DFT results

HSE12s run on Sr5MgIn4 [P4/mmm], (110) surface, 8.6 Å film finished: work function = 3.19 eV
rev-vdW-DF2 run on TiRhSi [Pnma], (100) surface, 12.4 Å film finished: work function = 3.61 eV
LDA run on SiTe [R-3m], sheet, 2 layers (remark: doubtful) finished: work function = 4.10 eV
r2SCAN run on NiSbAs (100) surface [Pmn2_1, no. 31], 9.3 Å film finished: work function = 4.78 eV